With DFT-r2SCAN, we obtain for an O atom (bonded to 1 In and 3 Zn; 3.32 Å from the defect) at an O vacancy holding one H (charge -1; as H on metal; the missing O was bonded to 2 In and 1 Zn; nearest metals In at 2.0 Å, In at 2.1 Å, Zn at 2.7 Å, Zn at 3.5 Å and In at 3.6 Å) in amorphous InGaZnO₄ with a low mass density of 5.53 g cm⁻³ (remark: not checked against measurements; a learned potential made the glass; it may ionize in a larger cell; metals trap two of the electrons, and in HSE06 such forms are almost never as stable as charge +1; without the cell's charged background, about 0.2 eV higher per unit of positive charge; with the core hole its sign may differ) an initial-state O 1s binding-energy shift (relative to its element's mean in the defect-free film) of 0.05 eV and an initial-state O 1s binding-energy shift (relative to the same atom without the defect) of -0.07 eV.
With DFT-r2SCAN, we obtain for an O atom (bonded to 3 In and 1 Ga; 2.68 Å from the defect) at interstitial H (charge +1; as a hydroxyl; nearest metals In at 2.4 Å, Ga at 2.7 Å, In at 2.7 Å, In at 2.8 Å and In at 2.9 Å) in a-InGaO (In:Ga = 3:1) (remark: not checked against measurements; a learned potential made the glass; without the cell's charged background, about 0.2 eV higher per unit of positive charge; with the core hole its sign may differ) an initial-state O 1s binding-energy shift (relative to its element's mean in the defect-free film) of 0.32 eV and an initial-state O 1s binding-energy shift (relative to the same atom without the defect) of 0.10 eV.
With DFT-r2SCAN, we obtain for an O atom (bonded to 2 In and 1 Ga; 1.58 Å from the defect) at interstitial H (charge +1; as a hydroxyl; nearest metals Ga at 2.3 Å, In at 2.4 Å, Ga at 2.5 Å, Ga at 2.8 Å and In at 3.0 Å) in amorphous In-Ga-Zn oxide (In:Ga:Zn = 2:1:1) (remark: not checked against measurements; a learned potential made the glass; without the cell's charged background, about 0.2 eV higher per unit of positive charge; with the core hole its sign may differ) an initial-state O 1s binding-energy shift (relative to its element's mean in the defect-free film) of -0.14 eV and an initial-state O 1s binding-energy shift (relative to the same atom without the defect) of 0.34 eV.